{"compound": "BaMoO4", "space_group": "P21/m", "method": "HSE06 hybrid DFT", "calculated direct band gap [eV]": 5.850, "experiment": "BaMoO4 (scheelite, I41/a): optical gap 4.47 eV (powder, ball-milled 30 min at 850 rpm, crystallite size 27 nm, UV-Vis absorption)"}
{"compound": "ZrAuZn2", "space_group": "Fm-3m", "system": "(110) surface, 9.0 Å film", "method": "HSE06 hybrid DFT", "calculated bandgap energy [eV]": 0.00}
{"compound": "Al6P3AsSb2", "space_group": "P3m1", "system": "Si substituting for Al (site 4 of 6), 1 in 18", "method": "DFT (PBEsol)", "remark": "doubtful", "net μ_spin per cell [Bohr magnetons]": 0.331, "largest local magnetic moment (spin contribution) [Bohr magnetons]": 0.009}
{"compound": "LiO2", "space_group": "Pa-3", "system": "(001) surface, 9.6 Å film", "method": "HSE06 hybrid DFT", "remark": "doubtful: it includes the strain energy of another functional's geometry", "specific surface energy [J/m²]": -1.35}
{"compound": "SrPdZn", "space_group": "Pnma", "method": "optB88-vdW", "average DOS within approximately ±0.4 eV of the Fermi level [states/eV per atom]": 0.407}
{"compound": "AgIn5 (010) surface", "space_group": "Cmmm", "system": "19.6 Å thin film", "method": "DFT (PBEsol)", "remark": "doubtful", "average DOS within approximately ±0.2 eV of the Fermi level [states/eV per atom]": 0.380}
{"compound": "K2SrZn2S4", "space_group": "C2/m", "method": "r2SCAN meta-GGA", "hole eff. mass (directional harmonic avg.) [m_0]": 0.967}
{"compound": "TiNiSi (10-10) surface", "space_group": "P-62m", "system": "5.2 Å thin film", "method": "HISS", "calculated bandgap energy [eV]": 0.00}
{"compound": "SrInSn4 (010) surface", "space_group": "Immm", "system": "7.0 Å thin film", "method": "HSE06 hybrid DFT", "workfunction [eV]": 3.93}
{"compound": "VNiGa (110) surface", "space_group": "I4mm", "system": "7.5 Å thin film", "method": "vdW-DF3-opt1", "workfunction [eV]": 4.62}
{"compound": "BaVSnF6", "space_group": "P1", "system": "Ba_i⁰ center, 27-atom supercell", "method": "HSE06 hybrid DFT", "calculated max. energy gap near E_F [eV]": 1.424, "calculated E_LUMO − E_HOMO [eV]": 0.101, "net μ_spin per cell [Bohr magnetons]": 7, "largest local magnetic moment (spin contribution) [Bohr magnetons]": 2.265}
{"compound": "Y3NpH8", "space_group": "Pm-3m", "method": "HSE06 hybrid DFT", "remark": "not the ground state; doubtful: the cells may be in different spin or electronic states, so their differences needn't come from the stated change", "volume [Å³ per atom]": 11.6}